Computed values

GaAs (F4̄3m, #216), ordered alloy formed by replacing 1 out of every 8 Ga atoms with Mg, neutral Ga7MgAs8 cell of symmetry F-43m by PBEsol → average lattice parameter a referred to the host unit cell 5.699 Å
addition channel of the gas-phase MoO₂Br₂ + SiH₄ reaction leading to MoH(O)(SiH₃O)Br₂ by CCSD(T)//ωB97X-D3(BJ) (remark: not checked against measurements) → reaction enthalpy ΔHr (298 K) -33.6 kJ/mol
the gas-phase dissociation SnHI3 → SnHI2 + I by ωB97M-V//ωB97X-D3(BJ) (remark: not checked against measurements) → bond cleavage energy at 0 K 2.40 eV
Ir (Fm-3m), interstitial Cl by r2SCAN + defect scattering theory → residual resistivity increase per at.% of defects, dilute limit 5.50 μΩ cm per at.%
CH₃CHO* → CH₃CO* + H* on W(110) by harmonic transition-state theory on r2SCAN+rVV10//rev-vdW-DF2 (remark: the same calculation in rev-vdW-DF2 missed its lab check on barriers) → log10(kf/s⁻¹) at 200 °C 11.8, log10(kf/s⁻¹) at 300 °C 12.1, log10(kf/s⁻¹) at 400 °C 12.3, log10 of the backward rate constant in site⁻¹ s⁻¹ at 300 °C and unit coverages 4.3, log10 of the reactive uptake coefficient per gas-surface collision at T = 300 °C 0.0
V_O in a-Ga-Zn-O (Ga:Zn = 1:5), 150-atom sample no. 5, Fermi level at the conduction band minimum, against ½O2 by DD-PBE0 (remark: a learned potential made the glass; not checked against measurements) → formation energy of the most stable site plus percolation barrier for migration, charge +2 5.60 eV
O atom loss from gaseous ZrOF to form ZrF by ωB97M-V//ωB97X-D3(BJ) (remark: not checked against measurements; a ground state's spin is unsure) → bond cleavage energy at 0 K 7.52 eV
ScAl₃ (Pm3̄m, #221), palladium on a scandium site at a coherent twin boundary (CTB) on (111), a mirror twin by r2SCAN (VASP) → relaxation volume at a bulk-like site far from the fault plane -2.1 Å³